DFT results

At the DFT-PBE level, SiGe2N4 (Imma) (remark: doubtful: it includes the strain energy of another functional's geometry) shows a ΔE_mix vs. Fd-3m Si3N4 and Fd-3m Ge3N4 of -6.036 meV/atom.